Computed values

With r²SCAN, we obtain for polar orthorhombic (Pca21) HfO2 with Mn on 9.38% of the cation sites and compensating vacancies on 4.69% of the O sites (σ = 0, single SQS configuration, Hf29Mn3O61) (remark: the polar phase is strongly distorted; linear only in small fields) a mean static permittivity (at fixed strain) of 28.7, a static permittivity along the long axis a (at fixed strain) of 21.8, a static permittivity along b (at fixed strain) of 25.7 and a static permittivity along the polar axis c (at fixed strain) of 38.6.